According to r²SCAN, LiNiSn (102) (Pmmn) (NSP calculation) has a vacuum work function of 3.28 eV. According to r²SCAN, Zr$_2$C (01$\bar{1}$3) (P$\bar{3}$m1) has a vacuum work function of 3.31 eV.